Computed values

* SiH3N(CH3)2(ads) → N(CH3)2(ads) + SiH3(ads) on Si-terminated WSi2(112) (tetragonal phase) precovered with 6.4×10¹⁴ Br atoms/cm², simulation cell of 1.24 nm² in the surface plane: RPBE//rev-vdW-DF2 (remark: the layer has a lower arrangement that the search missed; the surface itself rearranges; it binds differently on the clean surface) ΔΔE_TS (covered − clean, each vs. gas phase) 3.16 eV